Simulation summary

With PBEsol, we obtain for Al2ZrO5 [Cmcm] a static permittivity of 35.9.
Calculations on a two-dimensional (2D) nanosheet of Al5InTe3Se3 with PET-MAD-S 1.6 (machine-learned potential) yield an energy of mixing from In2TeSe and Al2TeSe as such sheets of 8.230 meV/atom.
Calculations on the (010) facet of orthorhombic ordered NbW0.5Mo1.5 [Cmm2, orthorhombic] (4.5 Å thick) with PBE yield a work function of 4.46 eV.
Calculations on the (11-20) facet of hexagonal ordered Ta0.5Nb0.5P [P-6m2, hexagonal] (4.9 Å thick) with PBE yield a density of states within about 0.2 eV of the Fermi level of 0.955 states/eV per atom.